Formula  Space group  Theory  Result
Co3TlAl2  P4/mmm  DFT-PBEsol  elastic stiffness constant C33 242.7 GPa; elastic stiffness constant C44 86.93 GPa; isotropic Poisson ratio (VRH) 0.285; polycrystalline longitudinal elastic wave velocity vl 5.450 km s⁻¹; shear sound speed (polycrystalline) 2.991 km s⁻¹; Debye temperature (elastic) 425.4 K
Sn2As2STe4  P-3m1  DFT (LDA)  elastic stiffness constant C33 56.97 GPa; elastic stiffness constant C44 43.92 GPa; isotropic Poisson ratio (VRH) 0.237
MgSc2CSb  P4/mmm  DFT-HSE06  elastic stiffness constant C33 184.4 GPa; elastic stiffness constant C44 77.17 GPa; isotropic Poisson ratio (VRH) 0.190; polycrystalline longitudinal elastic wave velocity vl 6.654 km s⁻¹; shear sound speed (polycrystalline) 4.117 km s⁻¹; Debye temperature (elastic) 516.4 K
W4Ti2C3Si3  P3m1  DFT-PBEsol  elastic stiffness constant C33 478.4 GPa; elastic stiffness constant C44 155.5 GPa; isotropic Poisson ratio (VRH) 0.265; polycrystalline longitudinal elastic wave velocity vl 6.417 km s⁻¹; shear sound speed (polycrystalline) 3.626 km s⁻¹; Debye temperature (elastic) 518.1 K
YZnGa  P6_3mc  DFT-HSE06  elastic stiffness constant C33 125.8 GPa; elastic stiffness constant C44 77.36 GPa; isotropic Poisson ratio (VRH) 0.172; polycrystalline longitudinal elastic wave velocity vl 5.159 km s⁻¹; shear sound speed (polycrystalline) 3.247 km s⁻¹; Debye temperature (elastic) 390.4 K
TaBSe  R-3m  HSE06+D3(BJ)  elastic stiffness constant C33 141.7 GPa; elastic stiffness constant C44 48.05 GPa; isotropic Poisson ratio (VRH) 0.190
Ti2Nb3  R-3m  DFT-PBEsol  elastic stiffness constant C33 195.4 GPa; elastic stiffness constant C44 38.47 GPa; unscreened plasma energy averaged over polarisation directions 5.179 eV; basal-plane Drude plasma energy ħω_p 5.361 eV; bare c-axis plasma frequency ωp,c 4.794 eV; ρ × λ (directional average) 7.026 10⁻¹⁶ Ω m²
MgLaNi2As2  P-3m1  DFT-HSE06  elastic stiffness constant C33 165.2 GPa; elastic stiffness constant C44 56.43 GPa; isotropic Poisson ratio (VRH) 0.279; polycrystalline longitudinal elastic wave velocity vl 5.189 km s⁻¹; shear sound speed (polycrystalline) 2.873 km s⁻¹; Debye temperature (elastic) 369.3 K
Ti2NbMoN4  P-6m2  DFT-PBEsol  elastic stiffness constant C33 705.1 GPa; elastic stiffness constant C44 206.8 GPa; isotropic Poisson ratio (VRH) 0.244; polycrystalline longitudinal elastic wave velocity vl 9.008 km s⁻¹; shear sound speed (polycrystalline) 5.239 km s⁻¹; Debye temperature (elastic) 806.1 K
Na2HgSnS4  I-4  DFT-r2SCAN  elastic stiffness constant C33 27.80 GPa; elastic stiffness constant C44 15.89 GPa; frequency of the highest optical mode at Γ in the computed cell 345.4 cm⁻¹; isotropic Poisson ratio (VRH) 0.377; polycrystalline longitudinal elastic wave velocity vl 3.308 km s⁻¹; shear sound speed (polycrystalline) 1.470 km s⁻¹
Y3CuNi2  P4/mmm  DFT-PBEsol  elastic stiffness constant C33 147.0 GPa; elastic stiffness constant C44 35.03 GPa; isotropic Poisson ratio (VRH) 0.313; polycrystalline longitudinal elastic wave velocity vl 4.609 km s⁻¹; shear sound speed (polycrystalline) 2.405 km s⁻¹; Debye temperature (elastic) 299.9 K
Mg3BN3  P4/mmm  DFT-PBEsol  elastic stiffness constant C33 267.5 GPa; elastic stiffness constant C44 20.50 GPa; isotropic Poisson ratio (VRH) 0.314